{"formula": "clean Rh(111)", "case": "N atom (bonded to 2 C and Hf) of intact adsorbed HfCp(NMe2)3, coverage 1.01 per nm²", "xc": "r²SCAN on r²SCAN+rVV10 geometries", "remark": "partly dissociated, with a bond stretched by over 18%; the hole is probably overscreened in this small cell; a charge-transfer final state, so the main line may lie higher", "Bader charge of N (with the core hole, counting its charge) [e]": -1.19, "adsorbate's gain of Bader electrons with the core hole (which overstates the charge transfer)": 0.81}
{"formula": "bare Al(111)", "case": "N atom (in H3N2; bonded to 2 H and N, and to Al of the surface) of the adsorbed product of the step N2H4 → NHNH2* + H* (N2H4 dissociates at a bond to H), coverage 0.91 per nm²", "xc": "r²SCAN on r²SCAN+rVV10 geometries", "remark": "the product may have lower forms", "Bader charge of N (ground state) [e]": -1.04, "Bader charge of N (with the core hole, counting its charge) [e]": -1.13, "adsorbate's gain of Bader electrons with the core hole (which overstates the charge transfer)": 0.55}
{"formula": "pristine C54 TiSi2(001)", "case": "N atom (bonded to 2 C and Zr, and to Ti of the surface; one of 3 alike) of intact adsorbed Zr(NMe2)4, coverage 0.64 per nm²", "xc": "r²SCAN on r²SCAN+rVV10 geometries", "remark": "the thin slab distorts; the surface is metastable, as it has a lower form; a bond of the surface opens", "Bader charge of N (ground state) [e]": -1.30, "Bader charge of N (with the core hole, counting its charge) [e]": -1.23, "adsorbate's gain of Bader electrons with the core hole (which overstates the charge transfer)": 0.55, "range of the initial-state N 1s shifts over the like atoms (highest less lowest) [eV]": 0.07}
{"formula": "zircon-type HfSiO4", "case": "phosphorus–nitrogen complex (P_Si–N_O), charge 0, atom: N with 1 P at 1.55 Å and 2 Hf at 2.11 to 2.21 Å, part of the defect", "xc": "DFT-r2SCAN", "Bader charge of N (ground state) [e]": -1.91}
{"formula": "beta-Si3N4", "case": "titanium–boron complex (Ti_Si–B_Si), charge -1", "xc": "DFT-r2SCAN", "Bader charge of N (one atom 0.9 Å from the defect's centre) [e]": -1.95, "Bader charge of N (one atom 1.8 Å from the defect's centre) [e]": -2.24, "Bader charge of N (mean over 2 atoms 2.6 Å from the defect's centre, the lower in value of 2 sorts there) [e]": -2.25, "Bader charge of N (mean over 2 atoms 2.6 Å from the defect's centre, the higher in value of 2 sorts there) [e]": -2.08, "Bader charge of Si (one atom 2.6 Å from the defect's centre) [e]": 3.08, "Bader charge of N (one atom 3.1 Å from the defect's centre) [e]": -2.09}
{"formula": "W(110), with half a layer of O in threefold hollows (2×1)", "case": "N atom (in C6H18N3Ti; bonded to 2 C and Ti, and to W of the surface) of the adsorbed product of the step Ti(NMe2)4 → Ti(NMe2)3* + NMe2*, coverage 0.88 per nm²", "xc": "r²SCAN on r²SCAN+rVV10 geometries", "remark": "the product may have lower forms", "Bader charge of N (ground state) [e]": -1.24, "Bader charge of N (with the core hole, counting its charge) [e]": -1.20, "adsorbate's gain of Bader electrons with the core hole (which overstates the charge transfer)": 0.55}
{"formula": "orthorhombic Hf0.5Zr0.5O2 sandwiched between two TiN(111) electrodes with 5.6 extra O/nm²", "case": "added N atom (bonded to 3 Ti at 2.07 to 2.26 Å and 2 Hf at 2.09 to 2.26 Å; 1.5 Å outside the electrode's outer plane that the polarization points towards) at interstitial N (1.5 Å outside the electrode's outer plane that the polarization points towards) in a stack", "xc": "DFT-r2SCAN", "remark": "one small model of the interface; the oxide has a head-to-head domain wall; includes a wider rearrangement of the stack", "Bader charge of N (ground state) [e]": -1.83}
{"formula": "GaN", "case": "fluorine–magnesium complex (F_i–Mg_Ga), charge 0", "xc": "DFT-r2SCAN", "Bader charge of N (one atom 3.3 Å from the defect's centre) [e]": -1.68, "Bader charge of Ga (mean over 2 atoms 3.5 Å from the defect's centre) [e]": 1.59, "Bader charge of N (mean over 2 atoms 3.5 Å from the defect's centre) [e]": -1.60}
{"formula": "bare Mo(110)", "case": "N atom (in C2H6NSi; bonded to 2 C and Si) of reacted SiH3(NMe2) (split into C2H6NSi (on Mo) and 3 × H (on Mo)), coverage 0.89 per nm²", "xc": "r²SCAN on r²SCAN+rVV10 geometries", "remark": "other products may be lower", "Bader charge of N (ground state) [e]": -1.59, "Bader charge of N (with the core hole, counting its charge) [e]": -1.35, "adsorbate's gain of Bader electrons with the core hole (which overstates the charge transfer)": 0.76}
{"formula": "added nitrogen atom in amorphous W2C", "case": "in one cell, at the most stable site, with nearby atoms W 2.05, W 2.05, W 2.06, W 2.09, W 2.13 Å away", "xc": "DFT-r2SCAN", "remark": "a learned potential made the glass", "Bader charge of N [e]": -1.55, "rough partial volume of N [Å³]": 6.7, "largest displacement of a host atom (one of W) [Å]": 0.31}
{"formula": "aminated m-HfO2(001) (3.8 μ-NH2 nm⁻², 3.8 μ-OH nm⁻²)", "case": "surface N atom (bonded to 2 H, and to C of the adsorbate; 2.0 Å above the adsorbate-free surface's top heavy atom) beside reacted CO2 (turned into CH2NO2 (with NH2 from the slab, on Hf)), coverage 0.95 per nm²", "xc": "r²SCAN on r²SCAN+rVV10 geometries", "remark": "the surface is metastable, as it has a lower form; other products may be lower", "Bader charge of N (ground state) [e]": -1.34, "Bader charge of N (with the core hole, counting its charge) [e]": -1.26}
{"formula": "α-quartz SiO2(0001) with Si–O–Si bridges closing the surface and no hydroxyls", "case": "N atom (in C9H24HfN3; bonded to 2 C and Hf; one of 3 alike) of the adsorbed product of the step Hf(NEtMe)4 → Hf(NEtMe)3* + NEtMe*, coverage 0.70 per nm²", "xc": "r²SCAN on r²SCAN+rVV10 geometries", "remark": "the product may have lower forms", "Bader charge of N (ground state) [e]": -1.32, "Bader charge of N (with the core hole, counting its charge) [e]": -1.20, "adsorbate's gain of Bader electrons with the core hole (which overstates the charge transfer)": 0.11, "range of the initial-state N 1s shifts over the like atoms (highest less lowest) [eV]": 0.09}
{"formula": "bare, distorted (100) surface of cubic TaN", "case": "N atom (bonded to 2 C and Si) of intact adsorbed SiH3(NiPr2), coverage 0.65 per nm²", "xc": "r²SCAN on r²SCAN+rVV10 geometries", "remark": "the thin slab distorts; the surface is metastable, as it has a lower form; at best metastable, as a reacted form is lower; the hole is probably overscreened in this small cell", "Bader charge of N (with the core hole, counting its charge) [e]": -1.32, "adsorbate's gain of Bader electrons with the core hole (which overstates the charge transfer)": 0.44}
{"formula": "h-BN", "case": "carbon–beryllium complex (C_B–Be_B), at the measured lattice, charge 0", "xc": "DFT-r2SCAN", "Bader charge of N (one atom 0.7 Å from the defect's centre) [e]": -1.83, "Bader charge of N (one atom 1.9 Å from the defect's centre) [e]": -1.81, "Bader charge of N (one atom 2.0 Å from the defect's centre) [e]": -2.24, "Bader charge of B (mean over 2 atoms 2.2 Å from the defect's centre) [e]": 2.21, "Bader charge of N (one atom 2.6 Å from the defect's centre) [e]": -1.85, "Bader charge of N (one atom 2.7 Å from the defect's centre) [e]": -2.25}
{"formula": "bare Si(100), with buckled dimers (p(2×2))", "case": "N atom (in C2H6N; bonded to 2 C, and to Si of the surface) of the adsorbed product of the step Ti(NMe2)4 → Ti(NMe2)3* + NMe2*, coverage 0.85 per nm²", "xc": "r²SCAN on r²SCAN+rVV10 geometries", "remark": "the product may have lower forms", "Bader charge of N (ground state) [e]": -1.54, "Bader charge of N (with the core hole, counting its charge) [e]": -1.35, "adsorbate's gain of Bader electrons with the core hole (which overstates the charge transfer)": 0.20}
{"formula": "AlN(10-10) surface with every topmost Al capped by one NH2 and every topmost N by one H", "case": "surface N atom (bonded to 3 H and Al; donating 2 H bonds to F, donating an H bond to N; 0.1 Å above the adsorbate-free surface's top heavy atom) beside intact adsorbed WF6, coverage 1.08 per nm²", "xc": "r²SCAN on r²SCAN+rVV10 geometries", "remark": "at best metastable, as a reacted form is lower; a bond of the surface opens", "Bader charge of N (ground state) [e]": -1.51, "Bader charge of N (with the core hole, counting its charge) [e]": -1.41}